DFT results

Within r2SCAN+rVV10, Ag3 As1 Se4(110) surface (space group Pmn2₁, #31) is found to have an E_surf of 0.35 J/m2.